Computed values

Ta at the Σ3 (112)[1-10] CTB in BCC Mo, substituting for Mo, 1.37 solute atoms per nm²; DFT-r2SCAN (remark: the solute's site lies off the boundary plane); shortest Ta-Mo distance: 2.76 Å; Bader charge of the Ta solute: 0.61 e; expansion normal to the boundary, relative to the clean one: 0.02 Å
single Ta atom on free-standing monolayer 1H-MoS2 with one S of the top layer substituted by O, at its deepest site; r2SCAN+rVV10 (remark: a lower state that displaces an atom of the sheet isn't counted); shortest Ta-Mo distance: 2.36 Å